Σ57 (227)[1-10] symmetric tilt grain boundary in CsCl-type NiAl; RPBE (remark: not checked against measurements); γ<sub>GB</sub>: 1.026 J/m²
the gas-phase reaction ZnEt2 + H2O → ZnEt(OH) + C2H6; ωB97M-V//PBE0-D3(BJ) (remark: not checked against measurements; the barrier from the reactants' complex may be much higher); ΔH‡ (298 K), one step, relative to separated reactants: 74.2 kJ/mol; one-step free-energy barrier at T = 298 K and p = 1 bar, measured from the isolated reactants: 117 kJ/mol; one-step free-energy barrier at T = 500 K and p = 1 bar, measured from the isolated reactants: 147 kJ/mol; one-step free-energy barrier at T = 700 K and p = 1 bar, measured from the isolated reactants: 177 kJ/mol